Calculated properties

[r²SCAN] ordered Cu7Ge0.5Si0.5 [Amm2]: plasma frequency = 6.34 eV, √⟨v_F²⟩ = 7.90 ×10⁵ m/s, resistivity–mean free path product (ρλ) = 10.3 ×10⁻¹⁶ Ω m², smallest intraband plasma frequency = 5.75 eV, maximum plasma energy ħω_p = 6.74 eV, resistivity × MFP along the best axis = 9.30 ×10⁻¹⁶ Ω m²
[r2SCAN+rVV10] UBaP2S8 [P42/mbc]: EFG tensor eigenvalue Vzz for Ba = 4.56 ×10²¹ V/m², η of the EFG at Ba = 0.05, magnitude of the Ba quadrupole coupling constant = 26.0 MHz, highest-frequency Ba NQR line = 13.0 MHz, EFG tensor eigenvalue Vzz for P = -1.80 ×10²¹ V/m², η of the EFG at P = 0.02
[r2SCAN+U+rVV10] V2Cl3F [C2/m]: number of electrons in occupied 3d states per V atom = 3.5, mean energy of the filled vanadium 3d states measured from the valence band edge = -0.95 eV, number of electrons in occupied 3p states per Cl atom = 5.5, mean energy of the filled chlorine 3p states measured from the valence band edge = -4.15 eV, number of electrons in occupied 2p states per F atom = 5.7, mean energy of the filled fluorine 2p states measured from the valence band edge = -6.05 eV
[r²SCAN] Pd14RhSb [Amm2]: saturation magnetic polarisation Js = 0.21 T, P(EF) = -52 %
[r²SCAN] Ga2Zn4Hf3 [C2/m]: real relative permittivity (n² − k²) at 633 nm = 5.0, imaginary part of the relative permittivity at 633 nm = 19
[r2SCAN+rVV10] C12H8F2N2 [P21/c]: ΔHf = -0.1 eV/atom
[r2SCAN+rVV10] In2CdF4 [I4/mmm]: average volume per atom = 16 Å³ per atom
[r2SCAN+rVV10] BiCa3P [Pm-3m]: ⟨q_Bader⟩(Ca) = 1.41 e, ⟨q_Bader⟩(Bi) = -2.04 e, ⟨q_Bader⟩(P) = -2.17 e